Simulation summary

According to r2SCAN, an O atom (bonded to 1 In, 1 Ga and 2 Zn; 2.74 Å from the defect) at interstitial H (charge +1; as a hydroxyl; nearest metals In at 2.4 Å, In at 2.6 Å, Zn at 2.8 Å, Zn at 2.8 Å and Ga at 2.8 Å) in melt-quenched amorphous InGaZnO₄ (quench rate 270 K/ps) (remark: such values missed their lab check; a learned potential made the glass) has a NQCC C_Q for ¹⁷O of -2.45 MHz and an electric field gradient asymmetry parameter of 0.23.